Calculated properties

According to HSE06 hybrid DFT, In7AlP7As (Pm) has a calculated largest energy gap near the Fermi level of 1.403 eV and a calculated HOMO-LUMO energy gap ΔE_HL of 1.403 eV.

At the HSE06 hybrid DFT level, an O dopant on a N site in tetragonal BZrN2Cl (No. 119) (1 in 10) shows a calculated largest energy gap near the Fermi level of 3.235 eV, a calculated HOMO-LUMO energy gap ΔE_HL of 0.000 eV, a cell spin magnetic moment of 1 Bohr magnetons and a maximum site-projected spin moment of 0.164 Bohr magnetons.

According to optB88-vdW, a Zr dopant on an In site in thortveitite-type indium disilicate (1 in 8) has a calculated largest energy gap near the Fermi level of 2.891 eV and a calculated HOMO-LUMO energy gap ΔE_HL of 0.000 eV.

According to GLLB-SC, As substituting for N in pyrite-type GeN2 (Pa-3) (12.5% As) has a calculated largest energy gap near the Fermi level of 1.647 eV and a calculated HOMO-LUMO energy gap ΔE_HL of 1.647 eV.